DFT results

With GGA-PBEsol, we obtain for tetragonal CuIn$_3$Sb$_2$Te$_2$ (space group P-4m2) (uniaxially strained by -2% along [100]) a volume of 31.9 Å³ per atom.

With r²SCAN, we obtain for Rh2PtAl (space group P4/mmm) a resistivity at 300 K of 12.6 μΩ cm.

Calculations on orthorhombic Ga$_4$PAsSb$_2$ (space group Pmm2) with GGA-PBEsol yield a shear modulus (Hill average) of 37.07 GPa, a Young's modulus (Hill average) of 92.86 GPa, a Poisson's ratio (Hill average) of 0.252, a Vickers hardness (empirical estimate) of 5.598 GPa and a longitudinal speed of sound in a polycrystal of 4.610 km/s.

Calculations on orthorhombic Pb$_4$CGe$_3$ (space group Amm2) with r²SCAN yield a density of 7.052 g/cm³, a mean distance to the nearest neighbour of 2.474 Å, a lattice constant a of 3.237 Å, a lattice constant b of 9.475 Å, a lattice constant c of 16.25 Å and a mean distance from the Pb site to its first shell of neighbours of 2.956 Å.